Calculated properties

Crystal, Symmetry, System, Theory, Shortest boron-cobalt distance [Å], Distance from B to the nearest ideal Co lattice site (vacant) [Å]
Co, "P63/mmc, No. 194", "vacancy-trapped boron, ferromagnetic, B with 12 Co neighbors", RPBE, 2.44, 0.00